First-principles data

Q: What does mBEEF give for a slab model of the (010) surface of NbPd2 (approx. thickness 10 Å, Pt instead of the outermost Pd)?
A: The work function φ is 4.76 eV.

Task: estimate the DFT-r2SCAN result for the (110) surface of cubic CoPtSi [F-43m] (3.9 Å thin film).
Answer: work function φ 5.03 eV

Task: estimate the DFT-r2SCAN result for the (10-10) surface of hexagonal BaAg2Al [P63/mmc] (7.9 Å thin film).
Answer: work function φ 3.15 eV

Task: estimate the DFT (LDA) result for the (11-20) surface of trigonal PdAuSnSb [P3m1] (6.3 Å thin film).
Answer: work function φ 4.79 eV

Q: What does DFT-PBEsol give for the (101) surface of RhCoP [P4/nmm] (9.0 Å film)?
A: The work function φ is 4.70 eV.

Task: estimate the DFT-PBEsol result for the (110) surface of tetragonal Ti2Rh [I4/mmm] (8.6 Å thin film).
Answer: work function φ 4.22 eV

Q: What does DFT-PBEsol give for the (110) surface of orthorhombic RbUAuSe3 [Cmcm] (11.9 Å thin film)?
A: The work function φ is 4.00 eV.

Task: estimate the HISS result for the (101) surface of tetragonal La5In3 [I4/mcm] (13.8 Å thin film).
Answer: work function φ 3.23 eV

Task: estimate the WC result for the (010) surface of monoclinic ordered PbS0.2Se0.4Te0.4 [C2/m] (6.6 Å thin film).
Answer: work function φ 4.16 eV

Q: What does DFT (LDA) give for the (110) surface of tetragonal Ti4CrN5 [I4/mmm] (8.4 Å thin film) (remark: not the ground state)?
A: The work function φ is 3.39 eV.

Task: estimate the DFT-PBEsol result for the (001) surface of Ca2Pd6Ga [C2/m] (17.6 Å film).
Answer: work function φ 4.94 eV

Q: What does DFT-r2SCAN give for the (110) surface of monoclinic La8AgCu2 [C2/m] (14.8 Å thin film)?
A: The work function φ is 2.65 eV.

Q: What does MS-B86bl give for a (101) film of Sc2O (about 12 Å thick, with Lu for the outermost Sc)?
A: The work function φ is 2.96 eV.

Task: estimate the SOGGA result for a slab model of the (10-10) surface of Cu5Al (~8 Å slab cut parallel to {11-20} of the hexagonal parent structure, with Co occupying the outermost Cu sites).
Answer: work function φ 4.57 eV

Task: estimate the DFT-PBEsol result for the (110) surface of tetragonal Hf5VRu4 [P4/mmm] (9.1 Å thin film) (remark: doubtful).
Answer: work function φ 4.32 eV

Q: What does BEEF-vdW give for the (001) surface of triclinic Pt4Cu5Al [P-1] (11.5 Å thin film)?
A: The work function φ is 5.21 eV.